Computed values

α-Al2O3 in R-3c, Pt on Al's site, net spin 0 μB at charge +1 and 1 μB at charge 0 | DD-r2SCAN | charge-state transition level (+1/0) referenced to the VBM: 4.93 eV | charge-state transition level (+1/0) under the CBM: 5.22 eV
an extra Fe atom in fluorosilicate glass (SiOF) with 7% F, mean over cells' lowest sites | HSE06 on r2SCAN geometries (remark: not checked against measurements; the glass is a bond-switching model) | charge-state transition level (+2/+1) referenced to the VBM: 3.55 eV | charge-state transition level (+1/0) referenced to the VBM: 4.66 eV | charge-state transition level (0/-1) referenced to the VBM: 6.44 eV
baddeleyite-type hafnium dioxide, lithium-titanium pair (Liᵢ–Ti_Hf), spin magnetic moments of 0 and 1 μB in charge states +1 and 0, respectively | DD-r2SCAN | charge-state transition level (+1/0) referenced to the VBM: 3.67 eV | charge-state transition level (+1/0) under the CBM: 2.91 eV
Co atom inserted into amorphous LaAlO₃, mean of per-cell minimum-energy sites | DD-PBE0 on r2SCAN geometries (remark: not checked against measurements; a learned potential made the glass) | charge-state transition level (+3/+2) referenced to the VBM: 1.81 eV | charge-state transition level (+2/+1) referenced to the VBM: 4.28 eV | charge-state transition level (+1/0) referenced to the VBM: 4.77 eV
HfZrO₄ (hafnium zirconate) in P-1, #2, beryllium replacing zirconium, alloy with an ordered atomic arrangement | r2SCAN with HSE06 band edges (remark: the host's gap may be too narrow; the carriers probably lie mostly on the host's atoms) | charge-state transition level (+2/+1) referenced to the VBM: 0.73 eV | charge-state transition level (+2/+1) under the CBM: 4.65 eV
Nb substitutional at the Pt site of freestanding single-layer 1T-PtS₂ | r2SCAN+rVV10 + spin-orbit coupling (remark: such values missed their lab check) | charge-state transition level (+1/0) referenced to the VBM: 0.89 eV | charge-state transition level (+1/0) under the CBM: 1.13 eV | ε(+1/0) vs. vacuum: -5.71 eV | charge-state transition level (0/-1) referenced to the VBM: 2.17 eV | charge-state transition level (0/-1) under the CBM: -0.15 eV | ε(0/-1) vs. vacuum: -4.43 eV
rutile germanium oxide in P4₂/mnm, #136, cadmium replacing germanium | HSE06 (remark: the host's gap may be too narrow) | charge-state transition level (0/-1) referenced to the VBM: 0.71 eV | charge-state transition level (0/-1) under the CBM: 3.06 eV | charge-state transition level (-1/-2) referenced to the VBM: 1.44 eV | charge-state transition level (-1/-2) under the CBM: 2.33 eV
α-gallia, cerium replacing gallium | HSE06 (remark: less sure for a partly filled d or f shell; the host's gap may be too narrow; not checked against measurements) | charge-state transition level (+1/0) referenced to the VBM: 3.44 eV | charge-state transition level (+1/0) under the CBM: 1.19 eV
W atom inserted into amorphous GeSe, mean of per-cell minimum-energy sites | r²SCAN (remark: not checked against measurements; a learned potential made the glass; inside a band) | charge-state transition level (+6/+5) referenced to the VBM: -0.34 eV | charge-state transition level (+5/+4) referenced to the VBM: -0.31 eV | charge-state transition level (+4/+3) referenced to the VBM: -0.23 eV
zincblende cadmium(II) telluride in F-43m, #216, potassium replacing cadmium | HSE06 (remark: spin-orbit coupling matters here, and is left out; a lower state may be missing; not checked against measurements) | charge-state transition level (+1/-1) referenced to the VBM: 0.46 eV | charge-state transition level (+1/-1) under the CBM: 1.11 eV
α-gallium(III) nitride, hydrogen-iron pair (Hᵢ–Fe_Ga), energetically preferred configuration in each charge state | r²SCAN (remark: not checked against measurements) | charge-state transition level (+1/0) referenced to the VBM: 1.03 eV | pressure coefficient of the energy separation from the VBM up to the (+1/0) level: 0 meV/GPa | pressure derivative of the (+1/0) level depth below the conduction-band minimum: 35 meV/GPa
gallium(III) antimonide-I, oxygen replacing antimony, M_tot = 1 μ_B at q = 0, M_tot = 0 μ_B at q = -1, metastable state at q = -1 | HSE06 (remark: one charge is never the lowest (negative U)) | charge-state transition level (0/-1) referenced to the VBM: 0.51 eV | charge-state transition level (0/-1) under the CBM: 0.26 eV